Computed values

When Ga8Mg3Pd3 (space group Immm, #71) is calculated with r2SCAN, the resistivity × MFP, worst axis is 23.0 ×10⁻¹⁶ Ω m².
We ran r2SCAN on PY2 (space group Pnma, #62) and found that its resistivity × MFP, worst axis is 32.8 ×10⁻¹⁶ Ω m².
When Ca5Ga2In2 (space group Cmce, #64) is calculated with r2SCAN, the resistivity × MFP, worst axis is 40.3 ×10⁻¹⁶ Ω m².
When Au3Pd13 (space group Amm2, #38) is calculated with r2SCAN, the resistivity × MFP, worst axis is 10.1 ×10⁻¹⁶ Ω m² and the degree of spin polarization of the current is 16 %.
We ran r2SCAN on Ti4VSi3 (space group I4/mcm) and found that its resistivity × MFP, worst axis is 28.6 ×10⁻¹⁶ Ω m².
When In3Pt7 (space group C2/m, #12) is calculated with r2SCAN, the resistivity × MFP, worst axis is 24.2 ×10⁻¹⁶ Ω m².
When AuCa8Cu2 (space group Cm, #8) is calculated with r2SCAN, the resistivity × MFP, worst axis is 27.2 ×10⁻¹⁶ Ω m².
When NiO6PtSn (space group P42nm, #102) is calculated with r²SCAN+U, the resistivity × MFP, worst axis is 927 ×10⁻¹⁶ Ω m².
When Al4Ir5Mg (space group P4/mmm, #123) is calculated with r2SCAN, the resistivity × MFP, worst axis is 25.1 ×10⁻¹⁶ Ω m².
We ran r2SCAN on Cr2Ni3Pt4 (space group C2/m) and found that its resistivity × MFP, worst axis is 19.6 ×10⁻¹⁶ Ω m².
When Hf4IrSi (space group P4/mcc, #124) is calculated with r2SCAN, the resistivity × MFP, worst axis is 20.4 ×10⁻¹⁶ Ω m².
We ran r2SCAN on La4CoGe2 (space group P21/m) and found that its resistivity × MFP, worst axis is 75.5 ×10⁻¹⁶ Ω m².